Crystal; Space group; Theory; Elastic stiffness c12 [GPa]; Elastic stiffness c44 [GPa]; Highest spin magnetic moment among all atomic sites [Bohr magnetons]; ν_VRH; vL (polycrystal) [km/s]; vt (polycrystal) [km/s]
Ru2MnAs; Fm-3m; PBEsol; 184.8; 110.2; 3.317; 0.318; 6.035; 3.119